Calculated properties

Within HSE06, Al incorporated on the Si sublattice adjacent to N incorporated on the O sublattice (Al$_{Si}$–N$_{O}$) in α-quartz SiO$_2$ (space group P3$_2$21) (minimum-energy configuration at every charge state) (remark: the supercell may bias an open shell's anisotropy; not checked against measurements) is found to have a lowest principal value of the elastic dipole (positive if it expands the crystal) (charge 0) of 0.6 eV, a middle principal value of the elastic dipole (positive if it expands the crystal) (charge 0) of 2.9 eV and a highest principal value of the elastic dipole (positive if it expands the crystal) (charge 0) of 6.4 eV.